Computed values

* C<sub>2</sub>CuN<sub>2</sub>Se<sub>2</sub> (space group C2/m, #12): rVV10 magnetic moment per atom 0.06 μ_B/atom